Simulation summary

Q: What does LAK on r2SCAN geometries give for 4H-SiC (P63mc) doped with 3.8×10²⁰ cm⁻³ Te (0.781% of the Si sublattice) (charge-neutral periodic doping, hexagonal site bonded to 4 carbon atoms, cell fixed to the undoped r2SCAN lattice, dopant site symmetry 3m, no spin-orbit interaction) (remark: not checked against measurements; another form is close in energy, and other methods may prefer it; other states lie between the host-like edges)?
A: The calculated ΔE_g on doping (host-like band edges) is 0.008 eV.

Q: What does r²SCAN give for GaAs (space group F-43m) doped with S to 1.4×10²¹ cm⁻³ (6.25% substitution of As) (neutral dopants in a periodic supercell, undoped r2SCAN lattice parameters, without SOC) (remark: the same calculation in HSE06 missed its lab check)?
A: The calculated ΔE_g on doping (host-like band edges) is -0.095 eV.

Q: What does TASK on r2SCAN geometries give for InAs (F-43m) with Cd on 3.12% of the In sites (5.6×10²⁰ cm⁻³) (periodic array of neutral dopants, at the undoped r2SCAN+rVV10 lattice, no spin-orbit coupling) (remark: the same calculation in HSE06 missed its lab check)?
A: The calculated ΔE_g on doping (host-like band edges) is 0.000 eV.

Q: What does HSE06 on r2SCAN+rVV10 geometries give for Nb-doped 2H-MoSe2 (P63/mmc, 12.5% of Mo sites substituted, 2.0×10²¹ cm⁻³) (layered bulk, neutral dopants in a periodic supercell, undoped r2SCAN+rVV10 lattice parameters, without SOC) (remark: this method missed its lab check)?
A: The calculated ΔE_g on doping (host-like band edges) is -0.160 eV.

Task: estimate the TASK on r2SCAN geometries result for Tl-doped InGaZnO4 (R3m, 25% of Ga sites substituted, 3.1×10²¹ cm⁻³) (gallium and zinc occupying different crystal layers, neutral dopant superlattice, r2SCAN cell parameters of the undoped host, SOC excluded) (remark: the same calculation in HSE06 missed its lab check).
Answer: calculated ΔE_g on doping (host-like band edges) -0.550 eV

Task: estimate the TASK on r2SCAN geometries result for SnO2 (tetragonal, P42/mnm) with 3.12% Br occupancy of the O site (1.7×10²¹ cm⁻³) (periodic array of neutral dopants, at the undoped r2SCAN lattice, site symmetry m, no spin-orbit coupling) (remark: the same calculation in HSE06 missed its lab check; another form is close in energy, and other methods may prefer it).
Answer: calculated ΔE_g on doping (host-like band edges) -0.062 eV

Task: estimate the LAK on r2SCAN geometries result for Ta-doped InGaZnO4 (R3m, 11.1% of In sites substituted, 1.4×10²¹ cm⁻³) (gallium and zinc occupying different crystal layers, neutral dopant superlattice, r2SCAN cell parameters of the undoped host, SOC excluded) (remark: the same calculation in HSE06 missed its lab check; its carriers are neither clearly free nor bound).
Answer: calculated ΔE_g on doping (host-like band edges) -0.033 eV

Task: estimate the HSE06 on r2SCAN geometries result for 3.0×10²¹ cm⁻³ Sn-doped SiC (polytype 4H, P63mc, Si-site dopant fraction 6.25%) (charge-neutral periodic doping, hexagonal site bonded to 4 carbon atoms, cell fixed to the undoped r2SCAN lattice, dopant site symmetry 3m, no spin-orbit interaction) (remark: this method missed its lab check; another form is close in energy, and other methods may prefer it; other states lie between the host-like edges).
Answer: calculated ΔE_g on doping (host-like band edges) -0.064 eV

Q: What does TASK on r2SCAN geometries give for Ce-substituted SnO2 (P42/mnm, 2.08% of the Sn sublattice, dopant concentration 5.7×10²⁰ cm⁻³) (neutral dopants in a periodic supercell, undoped r2SCAN lattice parameters, without SOC) (remark: the same calculation in HSE06 missed its lab check; other states lie between the host-like edges)?
A: The calculated ΔE_g on doping (host-like band edges) is 0.128 eV.

Q: What does HSE06 on r2SCAN geometries give for InP (F-43m) with C on 3.12% of the P sites (6.1×10²⁰ cm⁻³) (periodic array of neutral dopants, at the undoped r2SCAN+rVV10 lattice, no spin-orbit coupling) (remark: this method missed its lab check)?
A: The calculated ΔE_g on doping (host-like band edges) is -0.124 eV.

Task: estimate the r²SCAN result for GaAs (F-43m) with Se on 3.7% of the As sites (8.1×10²⁰ cm⁻³) (periodic array of neutral dopants, at the undoped r2SCAN lattice, no spin-orbit coupling) (remark: the same calculation in HSE06 missed its lab check).
Answer: calculated ΔE_g on doping (host-like band edges) -0.059 eV

Task: estimate the HSE06 on r2SCAN geometries result for β-Ga2O3 (C2/m) with Sn on 8.33% of the Ga sites (3.2×10²¹ cm⁻³) (periodic array of neutral dopants, site beside 6 O, at the undoped r2SCAN lattice, site symmetry m, no spin-orbit coupling) (remark: this method missed its lab check).
Answer: calculated ΔE_g on doping (host-like band edges) -0.424 eV